Calculated properties

We ran vdW-DF2 on VAsO₅ in No. 2 (under biaxial strain of +3% in the (001) plane) (remark: doubtful) and found that its hole mass (harmonic mean over directions) is 6.022 m_e. When ordered WS₀.₅Se₀.₅Te in No. 156 (at 2 GPa) is calculated with LDA, the hole mass (harmonic mean over directions) is 0.892 m_e. When ordered In₀.₄Ga₀.₆P in No. 5 is calculated with PBE+D3, the hole mass (harmonic mean over directions) is 0.173 m_e. We ran r²SCAN on TaNbO₅ in No. 26 (under biaxial strain of -1.5% in the (010) plane) (remark: doubtful) and found that its hole mass (harmonic mean over directions) is 3.840 m_e. We ran PBE+D3(BJ) on BiTaCl₈ in No. 3 (remark: doubtful) and found that its hole mass (harmonic mean over directions) is 1.872 m_e. When NaAgIBr in No. 160 is calculated with PBE (remark: doubtful), the hole mass (harmonic mean over directions) is 0.903 m_e. We ran PBEsol+D3 on CdZnS2 in P3m1 (+4.5% biaxial strain in the (11-20) plane, other dimensions held) and found that its hole mass (harmonic mean over directions) is 0.392 m_e. When ordered Sn₀.₅Si₀.₅O₂ in No. 4 (ε_[001] = +0.75%, uniaxial) is calculated with PBE (remark: doubtful), the hole mass (harmonic mean over directions) is 4.554 m_e. We ran PBEsol on B-Ta2O5 in C2/c (at 2 GPa) (remark: doubtful) and found that its hole mass (harmonic mean over directions) is 4.244 m_e. When Ga₂AlBAs₄ in No. 8 is calculated with LDA, the hole mass (harmonic mean over directions) is 0.149 m_e. We ran WC on ordered Hf₀.₅Zr₀.₅O₂ in No. 7 and found that its hole mass (harmonic mean over directions) is 1.882 m_e. We ran LDA on ZrI₄ in No. 13 and found that its hole mass (harmonic mean over directions) is 0.662 m_e. We ran r²SCAN on Mg₄TiSnO₈ in No. 10 (remark: doubtful) and found that its hole mass (harmonic mean over directions) is 1.261 m_e. When Zr₄GeO₁₀ in No. 71 is calculated with r²SCAN (remark: doubtful), the hole mass (harmonic mean over directions) is 0.925 m_e. When LaSbSc₂O₆ in No. 155 (at 16 GPa) is calculated with PBEsol, the hole mass (harmonic mean over directions) is 0.924 m_e. When ordered CsPbCl₁.₅Br₁.₅ in No. 115 is calculated with PBE+D3(BJ), the hole mass (harmonic mean over directions) is 0.165 m_e. We ran PBE+D3(BJ) on Bi₃SbSeTe₅ in No. 6 (remark: doubtful: the gap is so narrow that the bands may be inverted) and found that its hole mass (harmonic mean over directions) is 0.087 m_e. When ordered Ge₂.₅Si₀.₅N₄ in No. 166 is calculated with PBE, the hole mass (harmonic mean over directions) is 0.763 m_e. When Cu3TaSe4 in P-43m (on the lattice of Cu3TaS4) is calculated with PBE, the hole mass (harmonic mean over directions) is 0.582 m_e. When ordered Ge₀.₂Si₀.₈C in No. 8 is calculated with PBE, the hole mass (harmonic mean over directions) is 0.469 m_e. When zinc-blende AlP (under biaxial strain of -0.8% in the (111) plane) is calculated with PBEsol, the hole mass (harmonic mean over directions) is 0.347 m_e, the energy relative to the unstrained cell is 1.554 meV/atom and the mean in-plane stress, positive in tension is -1.519 GPa. We ran TPSS on cubic double perovskite MgSr2TeO6 in Fm-3m (remark: doubtful) and found that its hole mass (harmonic mean over directions) is 1.091 m_e. We ran PBEsol on ordered Mg₀.₅Zn₀.₅O in No. 166 ([112̄0]–[11̄00] shear strain: +3.6%) and found that its hole mass (harmonic mean over directions) is 1.207 m_e. When GaYP₂ in No. 156 is calculated with LDA, the hole mass (harmonic mean over directions) is 1.248 m_e.